Computed values

Mg incorporated on the Zn sublattice (Mg_Zn) (next to 3 Se and 1 Te) in Cd3Zn2Se3Te2 (space group P1, No. 1) (sublattice concentration 1/6) was studied in DFT (PBEsol), where its calculated largest Eg near the Fermi energy equals 0.465 eV and its calculated HOMO-LUMO gap equals 0.465 eV.
Within HSE06 hybrid DFT, Si incorporated on the Ga sublattice (Si_Ga) (site 7 of 7) in Ga7P4As3 (space group Cm, No. 8) (sublattice concentration 1/14) is found to have a calculated largest Eg near the Fermi energy of 1.657 eV and a calculated HOMO-LUMO gap of 0.000 eV.
Mg2LaZnP3 (space group P63/mmc) was studied in HSE06 hybrid DFT, where its calculated largest Eg near the Fermi energy equals 1.124 eV and its calculated HOMO-LUMO gap equals 1.124 eV.
Neutral antisite Al on the In sublattice (Al_In) (next to 4 Sb) in In3Al3P2Sb4 (space group P1, No. 1) (cell size N_atoms = 24) was studied in HSE06 hybrid DFT, where its calculated largest Eg near the Fermi energy equals 0.757 eV and its calculated HOMO-LUMO gap equals 0.757 eV.